[hybrid DFT (HSE06)] an In dangling bond (backed by two As and one O) with added OH near the interface of Al2O3 on In-terminated InAs(001), 0.5 Å into the InAs from interface 2, the lower cation-terminated (001) face of InAs against Al2O3 (remark: one site in one model; a nearby site is lower; a lower state of another sort isn't counted; the site was built around H, so may be tight; a lower structure may be missing; the passivant also bonds to other atoms; not checked against measurements): binding energy (positive if bound) relative to a free OH radical (Fermi level at the VBM of InAs) = 2.91 eV, binding energy (positive if bound) relative to a free OH radical (Fermi level at mid-gap of InAs) = 3.03 eV, binding energy (positive if bound) relative to a free OH radical (Fermi level at the CBM of InAs) = 3.16 eV